Task: estimate the GGA-PBEsol result for Ti2Al [I4/mcm].
Answer: density of states N(E) averaged over approximately EF ± 0.2 eV 1.209 states/eV per atom, ħω_p (directional average) 3.514 eV, ωp (basal plane) 3.234 eV, ωp ∥ c 4.016 eV, directionally averaged resistivity–mean free path product 11.09 10⁻¹⁶ Ω m² and ab-plane ρ × λ 12.33 10⁻¹⁶ Ω m²